DFT results

| compound | symmetry | theory | volume [Å³ per atom] |
|---|---|---|---|
| GeSi5N8 | Pm, monoclinic | PBEsol | 10.8 |